Computed values

Calculations on a loss peak (mostly the symmetric C-H stretch of CH3 bonded to O) in the infrared difference spectrum (after less before, reacting groups only, field normal to the surface, 20 cm-1 line width) of the step OMe* → O* + CH3* (earlier: OMe is adsorbed alone) on bare molybdenum (110) substrate (cell area 1.1 nm²) with r²SCAN+rVV10 (remark: not checked against measurements; the product may have lower forms) yield an infrared intensity lost (per cell, as that of one line of the same height) of 18 km/mol.

Calculations on a loss peak (mostly the O-H stretch of weakly hydrogen-bonded OH bonded to Si) in the infrared difference spectrum (after less before, reacting groups only, field normal to the surface, 20 cm-1 line width) of the step O-MoCl4* + SiH4 → O-MoHCl3* + SiH3Cl (earlier: MoCl5 binds at O-H and loses Cl as HCl) on hydroxylated α-cristobalite SiO2(101) (single silanols, 4.9 OH/nm²) (cell area 1.6 nm²) with r²SCAN+rVV10 (remark: not checked against measurements; noisy force constants; the product may have lower forms) yield an infrared intensity lost (per cell, as that of one line of the same height) of 150 km/mol.